With r²SCAN, we obtain for monoclinic Ba2Bi2O2S3 [C2/m, #12] a mass density of 6.061 g/cm3, a mean NN distance of 2.440 angstrom, an a of 13.70 angstrom, a b of 4.080 angstrom, a unit-cell edge length c of 9.839 angstrom and a cell angle beta (conventional cell) of 125.1 deg.

With r²SCAN, we obtain for thortveitite-type Sc2Ge2O7 [C2/m] (-3% biaxial strain in the (100) plane) (remark: without LO-TO splitting) an ω_max(Γ) of 1036 1/cm.

Calculations on tetragonal BaSr2MgAg2 [I4mm, #107] with SG4 yield a volume per atom of 32.1 Å³/atom.

With GGA-PBEsol, we obtain for rhombohedral CdIn2SnO6 [R-3, #148] a polycrystalline shear modulus in the Voigt-Reuss-Hill approximation of 56.05 GPa, a VRH Young's modulus of 147.4 GPa, an elastic tensor component C11 of 245.1 GPa, an elastic tensor component C12 of 121.8 GPa and an elastic tensor component C13 of 75.72 GPa.

With r2SCAN+D3(BJ), we obtain for monoclinic Re4S5Se3 [Cm, #8] a mass density of 8.393 g/cm3, a mean NN distance of 2.409 angstrom, an a of 26.16 angstrom, a b of 3.066 angstrom, a unit-cell edge length c of 5.775 angstrom and a cell angle beta (conventional cell) of 102.7 deg.

With BEEF-vdW, we obtain for rhombohedral KRhTe2 [R-3m, #166] (remark: without LO-TO splitting) an ω_max(Γ) of 183 1/cm.

Calculations on W2C [P-31m] with HSE06 yield a volume per atom of 12.3 Å³/atom.

With r²SCAN, we obtain for monoclinic Li4AgAu3Se4 [C2/m, #12] (on the lattice of Li4AgAu3S4) a softest optical mode frequency at q = 0 (negative if unstable) of -28.20 1/cm.

Calculations on antiperovskite Mn3AgN [Pm-3m] with BEEF-vdW (remark: not the ground state) yield a magnetic moment of 2.03 μB per atom.

Calculations on PoSe2 [C2/m] with LDA (remark: doubtful: it relaxed to a cell whose proportions differ from the given one's by over 8%; without LO-TO splitting) yield an ω_max(Γ) of 156 1/cm.

Calculations on tetragonal Hf3ZrCN3 [P4/mmm, #123] with GGA-PBEsol yield an average DOS within approximately ±0.2 eV of the Fermi level of 0.283 states/eV per atom, a polycrystalline shear modulus in the Voigt-Reuss-Hill approximation of 178.4 GPa, a VRH Young's modulus of 438.8 GPa, an elastic tensor component C11 of 495.5 GPa, an elastic tensor component C12 of 206.1 GPa and an elastic tensor component C13 of 108.0 GPa.

Calculations on CsKBi2O4 [C2] with HSE06 (remark: doubtful: it includes the strain energy of another functional's geometry) yield a ΔE_mix vs. C2/c KBiO2 and C2/c CsBiO2 of 22.23 meV/atom.

Calculations on orthorhombic Na2LiO9 [Imm2, #44] with GGA-PBEsol yield an aggregate compressional wave velocity V_P of 4.614 km/s, a transverse sound velocity v_t of the polycrystalline aggregate of 2.437 km/s and a θ_D from elastic constants of 356.1 K.

With GGA-PBEsol, we obtain for hexagonal ScZr3 [P-6m2, #187] (on the lattice of YZr3) a product of resistivity and electron mean free path in the ab plane of 18.26 10⁻¹⁶ Ω m² and an out-of-plane (c-axis) ρλ product of 36.78 10⁻¹⁶ Ω m².

Calculations on rhombohedral Ir4As4TeSe3 [R3, #146] with GGA-PBEsol yield a volume per atom of 18.0 Å³/atom.

Calculations on trigonal Ca2MgS3 [P-3m1, #164] with GGA-PBEsol yield a CBM effective mass of 0.42 mₑ.